{"formula": "cubic tantalum carbide", "sg": "Fm-3m", "case": "nitrogen diffusing interstitially, at the highest saddle for diffusion in three dimensions, N next to 4 C and 4 Ta", "xc": "r²SCAN", "minimum N-C distance [Å]": 1.83, "minimum N-Ta distance [Å]": 1.99, "N offset from the nearest ideal C position [Å]": 1.63, "jump length λ of the nitrogen atom [Å]": 0.92}